Formula; System; Method; Adsorbent selectivity
zeolitic SiO2 (IZA code STF) under 2 bar at 320 K; 5% Cl2 in N2; VASP (rev-vdW-DF2); 177